First-principles data

According to SG4, CsCl-type CoGa (-1% uniaxial strain along [001]) has a softest optical mode frequency at q = 0 (negative if unstable) of 246.9 cm⁻¹. At the r²SCAN level, monoclinic Ag2CdGeSeTe3 (space group Cm) (-1% uniaxial strain along [100]) shows a softest optical mode frequency at q = 0 (negative if unstable) of 27.43 cm⁻¹. According to r2SCAN+D3(BJ), LiTeO3F (space group C2/m) has a softest optical mode frequency at q = 0 (negative if unstable) of 52.89 cm⁻¹. Experiment gives Lu2Si2O7 (C2/m) a refractive index of 1.74 (Ce-doped). At the r²SCAN level, Lu2Si2O7 (space group C2/m) (-3% biaxial strain in the (100) plane) shows a softest optical mode frequency at q = 0 (negative if unstable) of 87.44 cm⁻¹, an ε_∞ (isotropic average) of 3.145 and a zero-frequency electronic refractive index (directional average) of 1.773.